Compound; System; Theory; Remark; Result
the reaction cyclo[C(C)CHCHCHCH]* → CHCHCHC(C)CH* on Ni-terminated δ-Ni2Si(100) (axes b < a < c); -; RPBE//rev-vdW-DF2; -; ETS − EIS, with the adsorbed reactant as initial state 1.80 eV
reaction Mo((CH3)3CN)2(N(CH3)2)2(g) + 4 O3(g) → Mo(s) + 12 CO(g) + 15 H2(g) + 2 N2(g); -; r2SCAN+rVV10//rev-vdW-DF2; this method missed its lab check, putting depositions too far uphill; "ΔEel for the reaction -8.20 eV; reaction Gibbs energy at 200 °C with all gaseous species at partial pressures of 1 bar -27.59 eV; reaction Gibbs energy at 300 °C with all gaseous species at partial pressures of 1 bar -30.89 eV; reaction Gibbs energy at 400 °C with all gaseous species at partial pressures of 1 bar -34.20 eV"
the second transition state in the aqueous oxidation of the Si-Si bond of Si(SiH3)2(OH)-SiH3 (a cluster model of silicon) by H2O2; "2 further explicit waters, etchant at 1 mol/L, multistep oxidation; at this point: Si-O forms, Si-Si breaks, O-O breaks and H transfer"; ωB97M-V/SMD//B3LYP-D4; -; "Wiberg bond index of the Si–Si bond to the leaving group 0.77; IAO net charge q(Si) of the central atom 0.79 e; q_IAO(leaving Si) 0.33 e"
bond scission of adsorbed CH3NHCH2 that gives CH3NHCH* and H* on tungsten (110); -; harmonic transition-state theory on RPBE//rev-vdW-DF2; -; "base-10 logarithm of the forward reaction rate constant in s⁻¹ at 200 °C 8.6; base-10 logarithm of the forward reaction rate constant in s⁻¹ at 300 °C 9.4; base-10 logarithm of the forward reaction rate constant in s⁻¹ at 400 °C 10.0; log10 of the site-normalized backward rate constant in s⁻¹ at unit coverages, 300 °C 4.6"